| formula | case | theory | Bader charge of one S atom 1.3 Å from the defect center [e] | 2-atom average of the S net atomic charge (Bader) at 2.9 Å from the defect center [e] | 2-atom average of the S net atomic charge (Bader) at 3.0 Å from the defect center [e] | 2-atom average of the Zn net atomic charge (Bader) at 3.2 Å from the defect center [e] | 2-atom average of the Zn net atomic charge (Bader) at 3.3 Å from the defect center [e] | Bader charge of one S atom 3.9 Å from the defect center [e] |
|---|---|---|---|---|---|---|---|---|
| cubic ZnS | V_Zn-Al_Zn complex, in the q = -1 charge state | DFT (r2SCAN) | -1.16 | -0.89 | -1.17 | 0.94 | 0.93 | -0.89 |